W(NtBu)2(NMe2)2 adsorbed on bare Si(100), with buckled dimers (p(2×2)), coverage 0.42 per nm², intact | RPBE-D3//r²SCAN+rVV10 (remark: the same calculation in r2SCAN+rVV10 missed its lab check; the gap nearly closes, so it's sensitive to the cell and method) | adsorbate binding energy Eb (more negative = stronger binding): -3.30 eV
amorphous InGaZnO4 (a-InGaZnO4), In atom (neighbours O at 2.13, 2.24, 2.27, 2.28 and 2.43 Å; nearest metal Ga at 2.98 Å; 2.12 Å from the defect) with the most spin in its sphere at an O vacancy (charge +1; the missing O was bonded to 1 In, 1 Ga and 1 Zn; nearest metals Ga at 1.8 Å, In at 2.1 Å, Zn at 2.7 Å, Zn at 3.0 Å and Ga at 3.4 Å) | LAK on r²SCAN geometries (remark: a learned potential made the glass; this form is never the stable one in HSE06) | s contribution to the local spin moment in the PAW sphere: 0.087 electrons | on-site p spin magnetisation within the PAW radius: 0.065 electrons | d-orbital spin population in the atom's PAW sphere: 0.008 electrons
bare W(110), reaction [C5H7O2]* + MoCp2H2 → H* + [C5H7O2]MoH(C5H5)2* (MoCp2H2 = bis(cyclopentadienyl)dihydridomolybdenum) at a full inhibitor layer of acetylacetone (enol) (bound by Hacac → C5H7O2* + ½ H2; 2.7 per nm²), 1.48 nm² cell, gas at 10 Pa | transition-state theory on r²SCAN+rVV10 (remark: not checked against measurements; from a constrained structure, not a true saddle; the final products' energy is unknown; with estimated vibrations) | log10 of the site-normalized net reaction rate in s⁻¹ at 150 °C, with competing channels neglected: -61.7 | log10 of the site-normalized net reaction rate in s⁻¹ at 250 °C, with competing channels neglected: -50.1 | log10 of the site-normalized net reaction rate in s⁻¹ at 350 °C, with competing channels neglected: -42.2
P42/nmc-phase Hf0.5Zr0.5O2 whose cation sites are 3.12% Cd and whose O sites are 1.56% vacant, the vacancies compensating the dopant, cell and ions relaxed to zero stress, single Zr16Hf15CdO63 SQS cell | HSE06 on r²SCAN+rVV10 geometries (remark: the same calculation in r2SCAN+rVV10 missed its lab check) | relative energy (polar Pca2_1 phase = 0): 40.2 meV per formula unit
the gas-phase reaction MoCl5 + cyclo[CH2SiH2CH2SiH2] → Mo(CH2SiH2CH2SiH2Cl)Cl4, second reactant: a molecular model of a carbosilane ring of two Si; surface modeled: a low-k organosilicate | transition-state theory with Eckart tunneling on ωB97M-V//ωB97X-D3(BJ) (ωB97X-V for some structures) (remark: not checked against measurements) | base-10 logarithm of the high-pressure-limit probability of reaction per collision at 100 °C: -16.9 | base-10 logarithm of the high-pressure-limit probability of reaction per collision at 200 °C: -14.6 | base-10 logarithm of the high-pressure-limit probability of reaction per collision at 300 °C: -13.1 | base-10 logarithm of the high-pressure-limit probability of reaction per collision at 400 °C: -12.0
cubic In2O3, oxygen-site nitrogen (N_O), lowest-energy configuration for each charge state | DD-r²SCAN (remark: not checked against measurements) | lowest principal elastic dipole moment at charge -1 and EF = Ev (positive sign: defect expands the lattice): 3.6 eV | middle of the three eigenvalues of the elastic dipole P, charge state q = -1, Fermi level pinned at the VBM, P > 0 for expansion: 3.9 eV | largest principal value of the elastic dipole tensor in charge state -1 with the Fermi level at the VBM (positive for lattice expansion): 4.1 eV
Ru(0001), with a quarter layer of O in hcp hollows (2×2), C atom (bonded to 3 H and C; one of 4 alike) of intact adsorbed SiH3(NiPr2), coverage 0.99 per nm² | PBEsol ΔSCF on r²SCAN+rVV10 geometries (remark: its lab check passed, but had no case like this; at best metastable, as a reacted form is lower; the hole is probably overscreened in this small cell) | binding energy of the C 1s photoemission line (zero at the Fermi level, calibrated using one measured line): 284.32 eV
V_O near the interface of amorphous HfO2 deposited on monolayer WS2, distance to interface 1 = 1.1 Å, in a-HfO2, Hf coordination number 2 | HSE06+D3(BJ) (remark: one site in one model; one charge is only metastable; the defect moves or rebonds away from this site; a lower structure may be missing; this method missed its lab check) | E(+2/+1) − Ev, 1L-WS2: 3.50 eV | transition level below conduction band of monolayer WS2 (+2/+1): -1.43 eV | +2/+1 CTL referenced to the VBM of amorphous HfO2: 4.76 eV | EC − Et (+2/+1, a-HfO2): 0.79 eV